trigonal PbBiTe$_4$ [P$\bar{3}$m1] by r2SCAN+rVV10 -> formation energy -0.25 eV per atom
monoclinic La$_2$Fe$_2$Ga$_2$C [C2/m] by r2SCAN -> largest atomic moment 2.15 μB, magnetisation 0.00 T, size of the spin polarisation at Fermi level 0.0 %, lead of parallel spins over the best other order -230 meV per magnetic atom
RuPd2 [P-3m1] by LDA -> formation energy 0.07 eV per atom
orthorhombic LaHfN$_3$ [Pmmn] by HSE06 -> formation energy -1.17 eV per atom
MgTi2N2Cl4 [C2/m] by r2SCAN+rVV10 -> volume 20.3 Å³ per atom
TlCdO2Cl [P-3m1] by rev-vdW-DF2 -> exfoliation energy 13.0 meV/Å², depth of a free layer's lowest empty level below the vacuum's 7.64 eV
tetragonal EuSb₂O₄Cl [P4/mmm, #123] by r2SCAN -> volume 16.0 Å³ per atom
orthorhombic AcGe [Cmcm] by r2SCAN -> magnetic moment 0.24 μB per atom
cubic Rb$_2$TiF$_6$ by r2SCAN+U -> volume 17.6 Å³ per atom
orthorhombic MnPtO$_3$ [Pnma] by r2SCAN+rVV10 -> formation energy -1.18 eV per atom
Co5InGa4 [P4/mmm] by r2SCAN -> density 9.26 g/cm³, cohesive energy 3.84 eV/atom, states at Fermi level 0.337 per eV per atom
trigonal Ba$_2$IrTaS$_6$ [P$\bar{3}$m1] by r2SCAN+rVV10 -> density 6.06 g/cm³, energy above competing phases 5 meV/atom, cohesive energy 5.45 eV/atom
tetragonal UFe₄Al₈ [I4/mmm, #139] by r2SCAN -> volume 14.7 Å³ per atom
trigonal Ta$_3$Re$_2$Ir [P$\bar{3}$m1] by PBE -> volume 16.4 Å³ per atom
KMnH3 [P63/mmc] by HSE06 -> theoretical least direct gap 2.41 eV, density 2.09 g/cm³
Hf3Ti3Sb2As [P-62m] by r2SCAN -> formation energy -0.71 eV per atom